formula	space group	functional	result
Sr3CaN2I2	Cm	r2SCAN+rVV10	hole mass (along b) 9.8 m_e; hole mass (at 4° from c) 18 m_e
C11H11NO5	P-1, No. 2	r2SCAN+rVV10	hole mass (along [1−11]) 5.2 m_e; hole mass (at 22° from the normal to the bc plane) 22 m_e; hole mass (at 3° from [011]) 49 m_e
ZnGa2Te2S2	P1	r2SCAN+rVV10	hole mass (at 20° from [01−1]) 0.24 m_e; hole mass (at 2° from a) 1.5 m_e; hole mass (at 17° from the normal to the ac plane) 7.2 m_e
C4H8N10O6	P21/c, No. 14	r2SCAN+rVV10	hole mass (along [101]) 2.7 m_e; hole mass (along b) 8.3 m_e
FrNiO2	C2/m	r2SCAN+U	hole mass (along c) 2.2 m_e
Cs3NbF7	Cm, No. 8	r2SCAN	hole mass (along b) 43 m_e
RbAgPo	P63/mmc, No. 194	r2SCAN+rVV10	hole mass (in the ab plane) 0.23 m_e; hole mass (along c) 3.0 m_e
Y3IrO7	P21/m, No. 11	r2SCAN	hole mass (along b) 2.4 m_e; hole mass (along c) 5.3 m_e
UNpO4	R-3m	r2SCAN+U	hole mass (in the ab plane) 3.9 m_e; hole mass (along c) 25 m_e
C10H10AuCl5N2	Ibam, No. 72	r2SCAN+rVV10	hole mass (along c) 1.3 m_e
Ca4MnFe3O10	P21/c, No. 14	r2SCAN+U	hole mass (along a) 4.4 m_e; hole mass (along b) 4.7 m_e
GdPSe2S2	P-1	r2SCAN+rVV10	hole mass (at 13° from b) 0.88 m_e; hole mass (at 15° from the normal to the ab plane) 1.6 m_e; hole mass (at 8° from a) 3.3 m_e
CsK2BP2	C2/c, No. 15	r2SCAN+rVV10	hole mass (at 12° from a) 0.81 m_e; hole mass (along b) 2.0 m_e; hole mass (at 12° from the normal to the ab plane) 2.8 m_e
Cu2ZnSiSe4	I-42m	r2SCAN	hole mass (in the ab plane) 0.71 m_e; hole mass (along c) 0.73 m_e
Ag2TiF7	C2/c	r2SCAN	hole mass (along a) 2.6 m_e; hole mass (along b) 4.9 m_e
AgIn4AlTe8	P-42m, No. 111	r2SCAN+rVV10	hole mass (in the ab plane) 0.69 m_e; hole mass (along c) 6.8 m_e